bare, unpassivated (10-10) AlN, surface Al atom (bonded to H and 3 N; 0.1 Å above the adsorbate-free surface's top heavy atom) beside reacted GeH4 (split into GeH3 (on N) and H (on Al)), coverage 1.08 per nm²
functional: HSE06 ΔSCF on r2SCAN+rVV10 geometries
remark: its lab check passed, but had no case like this; its calibration, in a metal, may not carry over; other products may be lower
binding energy Eb of the aluminum 2p3/2 level with respect to the vacuum level of the surface without adsorbates (calibrated to one measured line): 77.84 eV